Nb<sub>2</sub>TaO<sub>7</sub>F (Cmmm, orthorhombic) / DFT-r2SCAN / electron effective mass along [001] 0.30 m0 / effective electron mass in the a direction 1.1 m0 / b-axis electron effective mass 3.4 m0
KBa2ReN4 (P21) / DFT-r2SCAN / b-axis electron effective mass 0.80 m0 / electron m* at 12° relative to the c axis 1.2 m0 / effective mass of conduction electrons along a direction inclined 12° to the reciprocal lattice vector a* 3.9 m0
BiSr<sub>4</sub>I<sub>5</sub> (C2/m, monoclinic) / r2SCAN+rVV10 / b-axis electron effective mass 0.27 m0 / electron effective mass along [001] 0.36 m0 / conduction-band effective mass along the bc-plane normal 3.6 m0
AuK<sub>5</sub>O<sub>2</sub>I<sub>2</sub> (Pbam, orthorhombic) / r2SCAN+rVV10 / electron effective mass along [001] 0.45 m0 / b-axis electron effective mass 0.87 m0 / effective electron mass in the a direction 2.1 m0
CuBiS<sub>3</sub> (Pnma, orthorhombic) / DFT-r2SCAN / b-axis electron effective mass 0.11 m0 / effective electron mass in the a direction 2.7 m0 / electron effective mass along [001] 2.9 m0
MoWTe<sub>2</sub>Se<sub>2</sub> (P-3m1, trigonal) / r2SCAN+rVV10 / m<sub>e</sub>* (∥ ab) 0.31 m0
BeLi<sub>4</sub>N<sub>2</sub> (R-3m, rhombohedral) / DFT-r2SCAN / m<sub>e</sub>* (∥ ab) 0.68 m0 / electron effective mass along [001] 0.53 m0
Mg<sub>3</sub>Cs<sub>4</sub>H<sub>10</sub> (Cmce, orthorhombic) / DFT-r2SCAN / electron effective mass along [001] 0.54 m0 / effective electron mass in the a direction 0.57 m0 / b-axis electron effective mass 0.72 m0
C<sub>16</sub>H<sub>22</sub>N<sub>10</sub>O<sub>10</sub> (P-1, triclinic) / r2SCAN+rVV10 / effective mass of electrons at an angle of 6° to the crystallographic a axis 19 m0 / effective electron mass at 8° to the ab-plane normal 28 m0
TiRb<sub>3</sub>Br<sub>6</sub> (P2<sub>1</sub>/c, monoclinic) / r2SCAN+U+rVV10 / effective electron mass at 2° to the ab-plane normal 19 m0 / b-axis electron effective mass 35 m0
Na4HfTe4 (I-42m) / r2SCAN+rVV10 / m<sub>e</sub>* (∥ ab) 0.62 m0 / electron effective mass along [001] 5.1 m0
C13H9CoNO5 (C2/c) / r2SCAN+rVV10 / effective mass m<sub>n</sub>* for electrons 33° away from [101] 2.6 m0 / effective mass m<sub>n</sub>* for electrons 20° away from [10−1] 4.0 m0 / b-axis electron effective mass 6.8 m0